When a Zn atom (bonded to 4 O at 1.91 to 2.10 Å) in amorphous multicomponent oxide with In, Ga and Zn cations in a mole ratio of 2:1:2 (quenched, defect-free, sample ID 3) is calculated with DFT (r2SCAN) (remark: such values missed their lab check; a learned potential made the glass), the ⁶⁷Zn NQCC (C_Q) is 25.1 MHz and the ηQ is 0.73.